Calculated properties

Q: What does r2SCAN meta-GGA give for Cl on O's site in a stack of amorphous HfO2 between Ti3AlC(001) electrodes (1.9 Å from the electrode's outer plane at interface 1, at a site bonded to 1 Al + 2 Hf, 7.2×10¹³ per cm²) (remark: one site in one model)?
A: The ΔN_Bader of the electrode due to the defect (positive for electrons gained) is 0.20, the nearest-neighbour distance of the Cl atom (Cl–Al) is 2.24 Å and the chlorine Bader charge is -0.90 e.

Q: What does LAK give for Y on Hf's site in a stack of orthorhombic Hf0.5Zr0.5O2 between TiN(111) electrodes with 5.6 more O per nm² (2.9 Å from the electrode's outer plane at interface 1, at a site bonded to 7 O, 6.3×10¹³ per cm²) (remark: one site in one model)?
A: The ΔN_Bader of the electrode due to the defect (positive for electrons gained) is -0.39 and the yttrium Bader charge is 2.18 e.

Q: What does HSE06 hybrid DFT give for Mo on Al's site in a stack of amorphous Al2O3 between Mo(110) electrodes with 6.2 more O per nm² (1.9 Å from the electrode's outer plane at interface 1, at a site bonded to 5 O, 8.9×10¹³ per cm²) (remark: one site in one model; includes another atom's leaving its site)?
A: The ΔN_Bader of the electrode due to the defect (positive for electrons gained) is -0.28 and the molybdenum Bader charge is 1.29 e.

Q: What does DFT (PBEsol) give for Si_Hf in the TiN(001)/m-HfO2(010)/TiN(001) stack (in monoclinic HfO2, 3.1 Å from the outermost electrode layer at interface 1, site with 7 O nearest neighbours, areal density 9.4×10¹³ cm⁻²) (remark: one site in one model; includes another atom's leaving its site)?
A: The ΔN_Bader of the electrode due to the defect (positive for electrons gained) is 0.06 and the silicon Bader charge is 3.23 e.

Task: estimate the DFT (PBEsol) result for substitutional Al on the Hf site in the W(110)/m-HfO2(010)/W(110) metal–insulator–metal stack (3.0 Å from the electrode's outer plane at interface 1, at a site bonded to 5 O, 9.4×10¹³ per cm²) (remark: one site in one model).
Answer: ΔN_Bader of the electrode due to the defect (positive for electrons gained) -0.47 and aluminum Bader charge 2.52 e

Task: estimate the HSE06 hybrid DFT result for N on O's site in a stack of orthorhombic Hf0.5Zr0.5O2 between W(001) electrodes with 6.0 more O per nm² (1.3 Å from the electrode's outer plane at interface 2, at a site bonded to 1 Hf + 2 W, 7.5×10¹³ per cm²) (remark: one site in one model).
Answer: ΔN_Bader of the electrode due to the defect (positive for electrons gained) -0.21 and nitrogen Bader charge -1.52 e

Task: estimate the LAK result for interstitial fluorine in a monoclinic ZrO2(010) stack between TiN(001) electrodes (1.9 Å from the terminating plane of the electrode at interface 1, density per area 9.2×10¹³ cm⁻²) (remark: one site in one model; the defect moves or rebonds away from this site).
Answer: ΔN_Bader of the electrode due to the defect (positive for electrons gained) -0.42 and fluorine Bader charge -0.81 e

Q: What does r2SCAN meta-GGA give for interstitial N in a stack of monoclinic HfO2(001) sandwiched between TaN(001) electrodes (2.2 Å from the terminating plane of the electrode at interface 1, density per area 7.5×10¹³ cm⁻²) (remark: one site in one model; includes another atom's leaving its site)?
A: The ΔN_Bader of the electrode due to the defect (positive for electrons gained) is -0.16, the nearest-neighbour distance of the N atom (N–Hf) is 2.01 Å and the nitrogen Bader charge is -1.68 e.